Simulation summary

Task: estimate the r2SCAN+rVV10 result for the Pt<sub>2</sub>Si(101)/Pt<sub>6</sub>Si<sub>5</sub>(001) interface.
Answer: separation work 2.72 J m⁻², minimum atom–atom distance between film and substrate 2.47 angstrom and contact potential difference -0.09 eV

Q: What does r2SCAN+rVV10 with HSE06 band edges give for the Cu<sub>3</sub>Au(110)/Gd<sub>2</sub>O<sub>3</sub>(110) interface (remark: this method failed a lab check: a barrier's change between two metals on one substrate; 4f levels left out)?
A: The Schottky barrier height for electrons is 1.95 eV and the Schottky barrier height for holes is 3.44 eV.

Q: What does r²SCAN give for a-HfSiO<sub>4</sub> covered by Pt<sub>3</sub>Ru (remark: a learned potential made the glass; this method failed a lab check: effective work function on HfO₂)?
A: The effective work function is 5.476 eV.

Q: What does r²SCAN give for the interface between Ti<sub>2</sub>AlN and Cd<sub>2</sub>SeTe(001)?
A: The specific interface energy γ<sub>i</sub> is -0.81 J m⁻².

Q: What does r2SCAN+rVV10 with HSE06 band edges give for P6/mmm AlB2(0001) on C2 BaTi2O5(001) (remark: this method failed a lab check: a barrier's change between two metals on one substrate)?
A: The Schottky barrier height for electrons is 2.91 eV and the Schottky barrier height for holes is 0.66 eV.

Q: What does r²SCAN give for a-Al<sub>2</sub>O<sub>3</sub> covered by crystalline Ti<sub>3</sub>Nb, interfacial oxygen 4.5 nm⁻² (remark: a learned potential made the glass)?
A: The metal work function after separation from the dielectric is 3.978 eV and the unrelaxed work of adhesion is 2.934 J m⁻².

Task: estimate the r²SCAN result for a-HfO<sub>2</sub> covered by largely disordered Ca<sub>3</sub>Mo, interfacial oxygen 7 nm⁻² (remark: a learned potential made the glass).
Answer: metal work function after separation from the dielectric 2.887 eV

Q: What does r2SCAN+rVV10 with HSE06 band edges give for R-3 ZnTiO3(0001) on Cmcm TlI(010)?
A: The valence band offset ΔE<sub>v</sub> (positive if lower in TlI) is -1.99 eV.